HSE06 hybrid DFT run on SrGe2O5 [Pbam] finished: calculated direct band gap = 4.27 eV, density = 5.62 g/cc, E_hull (compound itself excluded from the hull) = 59 meV per atom